Simulation summary

reaction cod* → cyclo[CH2CH2CHCHCH2CHCHCH]* + H* on Cu(111), cod: 1,5-cyclooctadiene by optB88-vdW//rev-vdW-DF2 (remark: the same calculation in rev-vdW-DF2 missed its lab check) => activation barrier from the adsorbed reactant 1.15 eV, energy of the transition state relative to the gas-phase reactant 0.30 eV
B-doped layered hexagonal Al0.67Sc0.33N (2.08% of cation sites, layers held flat), fully relaxed, single Al31Sc16BN48 SQS by r²SCAN+rVV10 (remark: not checked against measurements) => lattice constant a 3.406 Å, lattice constant c 4.320 Å
GaN (hexagonal, P63mc) with 2.78% Ge occupancy on the Ga site (1.2×10²¹ cm⁻³), periodic charge-neutral doping, pristine r2SCAN lattice constants, SOC not included by HSE06 on r²SCAN geometries (remark: not checked against measurements) => dopant scattering potential for electrons (rms matrix element times cell volume, between states 0.61 Å⁻¹ apart and 1.21 eV from the band edge) 79 eV Å³
gas-phase oxygen transfer Ru(C2H5)Cp(CO) + N2O → RuO(C2H5)Cp(CO) + N2 by ωB97X-D3(BJ) => Hirshfeld charge on the Ru in the first reactant 0.29 e, N-O distance (reacting bond in the second reactant) 1.18 Å, N-O Mayer bond order (reacting bond in the second reactant) 1.74, Hirshfeld charge on the N at the reaction site in the second reactant 0.22 e